DFT results

At the r2SCAN molecular dynamics level, a recoiling S atom in MoS2 (2H polytype, bonded to 3 Mo, 150-atom cell at 0 K, at r2SCAN+rVV10's lattice, kicked about 3° off the line of one of its bonds, towards that neighbour, 3° from pointing at a bonded neighbour, 47° from the c axis, on a line that passes 0.1 Å from the Mo atom 2.4 Å ahead, one trajectory after a recoil of 24.8 eV) shows a time of maximum potential energy of 111.5 fs, a distance between the recoiling atom and its original site at the time of maximum PE of 3.11 Å, a Mo–Mo distance of closest approach in the simulation cell of 2.49 Å, a closest approach between any molybdenum atom and any sulfur atom in the cell of 1.49 Å and a S–S distance of closest approach in the simulation cell of 1.79 Å. According to r2SCAN molecular dynamics, a recoiling O atom in InGaZnO4 (layered, Ga/Zn-ordered structure, axes b < a < c, bonded to 1 Ga and 3 In, 182-atom cell at 0 K, kicked about 3° off [-100], 28° from pointing at a bonded neighbour, on a line that passes 1.1 Å from the In atom 2.0 Å ahead, one trajectory after a recoil of 22.6 eV) (remark: may be off, as a trajectory didn't conserve energy well) has a time of maximum potential energy of 122.2 fs, a distance between the recoiling atom and its original site at the time of maximum PE of 2.52 Å, a Ga–Ga distance of closest approach in the simulation cell of 2.69 Å, a closest approach between any gallium atom and any indium atom in the cell of 2.88 Å, a closest approach between any gallium atom and any oxygen atom in the cell of 1.46 Å and a closest approach between any gallium atom and any zinc atom in the cell of 2.76 Å. According to r2SCAN molecular dynamics, a recoiling C atom in SiC in P63mc, no. 186 (4H polytype, on one of the polytype's inequivalent sites, bonded to 4 Si, 192-atom cell at 0 K, kicked along [-1 0.52 0.48 0.73], 45° from pointing at a bonded neighbour, on a line that passes 0.9 Å from the Si atom 4.3 Å ahead, one trajectory after a recoil of 27.1 eV) has a time of maximum potential energy of 59.6 fs, a distance between the recoiling atom and its original site at the time of maximum PE of 4.38 Å, a C–C distance of closest approach in the simulation cell of 1.29 Å, a closest approach between any carbon atom and any silicon atom in the cell of 1.43 Å and a Si–Si distance of closest approach in the simulation cell of 2.33 Å. According to r2SCAN molecular dynamics, a recoiling F atom in AlF3 (α-AlF3 structure, bonded to 2 Al, 176-atom cell at 0 K, kicked about 3° off the line of one of its bonds, towards that neighbour, 3° from pointing at a bonded neighbour, 124° from the c axis, on a line that passes 0.1 Å from the Al atom 1.8 Å ahead, one trajectory after a recoil of 56.3 eV) (remark: the pseudopotentials are a few % off in the closest collision) has a time of maximum potential energy of 70.7 fs, a distance between the recoiling atom and its original site at the time of maximum PE of 0.88 Å, an Al–Al distance of closest approach in the simulation cell of 2.52 Å, a closest approach between any aluminum atom and any fluorine atom in the cell of 0.96 Å and a F–F distance of closest approach in the simulation cell of 1.44 Å. According to r2SCAN molecular dynamics, a recoiling Ga atom in GaN in P63mc, no. 186 (wurtzite structure, bonded to 4 N, 192-atom cell at 0 K, kicked along [0.78 0.11 -0.89 -1], 52° from pointing at a bonded neighbour, on a line that passes 1.1 Å from the Ga atom 4.4 Å ahead, one trajectory after a recoil of 29.7 eV) has a time of maximum potential energy of 97.0 fs, a distance between the recoiling atom and its original site at the time of maximum PE of 3.50 Å, a Ga–Ga distance of closest approach in the simulation cell of 1.76 Å, a closest approach between any gallium atom and any nitrogen atom in the cell of 1.61 Å and a N–N distance of closest approach in the simulation cell of 2.40 Å.